Calculated properties

Task: estimate the r²SCAN result for BaAg6Ga2 (P4/mmm).
Answer: imaginary part of the interband dielectric function at 0.5 eV 64, imaginary part of the interband dielectric function at 0.75 eV 55, imaginary part of the interband dielectric function at 1 eV 35, imaginary part of the interband dielectric function at 1.25 eV 29, imaginary part of the interband dielectric function at 1.5 eV 21 and imaginary part of the interband dielectric function at 2 eV 16

Q: What does r²SCAN+U give for LiNpO2(PO4) (P-1)?
A: The principal EFG component V_zz at the Li site is 0.074 ×10²¹ V/m², the electric field gradient asymmetry η at the lithium nucleus is 0.97, the modulus of the lithium nuclear quadrupole coupling e²Qq/h is 0.072 MHz, the max. NQR freq. (Li) is 0.041 MHz, the principal EFG component V_zz at the P site is -0.42 ×10²¹ V/m² and the electric field gradient asymmetry η at the phosphorus nucleus is 0.63.

Q: What does r²SCAN+rVV10 give for CsGaSnTe3 (Cmcm)?
A: The intraband plasma frequency is 1.13 eV, the Fermi velocity v_F (rms) is 5.78 ×10⁵ m/s, the ρ_0λ product is 241 ×10⁻¹⁶ Ω m², the ħω_p,min is 0.32 eV, the maximum plasma energy ħω_p is 1.81 eV and the ρλ product along the best axis is 100 ×10⁻¹⁶ Ω m².

Task: estimate the r²SCAN+rVV10 result for C4H12F2Ga2N2O8P2 (P-1).
Answer: ΔH_f -1.23 eV per atom

Q: What does r²SCAN give for La2PH2I (P-3m1)?
A: The ΔH_f is -1.35 eV per atom.

Q: What does r²SCAN give for Sc2HfNi4Ge4 (Immm) (remark: metallic, and in good metals electrons carry most of the heat)?
A: The B/G is 1.70, the v_l is 5.74 km/s, the transverse elastic wave velocity v_t is 3.30 km/s, the average elastic wave velocity v_m is 3.66 km/s, the Debye temperature T_D is 444 K and the amorphous limit of the lattice thermal conductivity is 1.1 W/(m·K).

Task: estimate the r²SCAN result for La2Ag7Al3 (P2/m) (remark: metallic, and in good metals electrons carry most of the heat).
Answer: B/G 2.30, v_l 4.30 km/s, transverse elastic wave velocity v_t 2.26 km/s, average elastic wave velocity v_m 2.53 km/s, Debye temperature T_D 275 K and amorphous limit of the lattice thermal conductivity 0.66 W/(m·K)

Q: What does r²SCAN give for Sc2InP (R-3m)?
A: The minimum Sc–P interatomic distance is 2.58 Å and the minimum Sc–In interatomic distance is 3.13 Å.

Q: What does r²SCAN give for Ti4Ni3Ga (R-3m)?
A: The number of 3d electrons per titanium atom in filled states is 2.9, the centroid of the occupied Ti 3d PDOS (E_F = 0) is -1.98 eV, the number of 3d electrons per nickel atom in filled states is 8.8, the centroid of the occupied Ni 3d PDOS (E_F = 0) is -2.38 eV, the number of 4s electrons per gallium atom in filled states is 1.2 and the centroid of the occupied Ga 4s PDOS (E_F = 0) is -7.26 eV.

Q: What does r²SCAN+rVV10 give for K2CuBr2Cl2 (Fmmm)?
A: The density of states effective mass for electrons is 7.2 mₑ, the N_c at 300 K is 4.8e+20 cm⁻³, the energy separation to the next conduction band of the same spin is 2.77 eV, the m_h* is 2.2 mₑ, the hole density-of-states effective mass is 6.1 mₑ and the effective density of states in the valence band at 300 K is 3.8e+20 cm⁻³.

Q: What does r²SCAN give for Nb2As (Pmma)?
A: The Nb-4d N(E_F) per eV per Nb atom is 0.58, the As-4s N(E_F) per eV per As atom is 0.011 and the As-4p N(E_F) per eV per As atom is 0.069.

Task: estimate the HSE result for RbHgFe2Cl8 (C2/m).
Answer: calculated band-gap energy 0.89 eV